Computed values

Within r2SCAN+rVV10, a Si atom (in C4H12NSi; bonded to 2 H and N, and to O of the surface) of the adsorbed product of the step O-H* + SiH2(NEt2)2 → O-SiH2(NEt2)* + HNEt2 on hydroxylated monoclinic HfO2(-111), with 2.3 terminal OH, 2.3 bridging OH and 2.3 H2O per nm² (coverage 0.76 per nm²) (remark: the product may have lower forms) is found to have a minimum bond distance r<sub>min</sub>(Si–H) of 1.47 angstrom, a d<sub>max</sub>(Si–H) of 1.49 angstrom, a Si–N bond length of 1.78 angstrom, a Si(adsorbate)-O(surface) bond distance of 1.61 angstrom and a height above the topmost non-hydrogen atom of the adsorbate-free surface of 0.9 angstrom.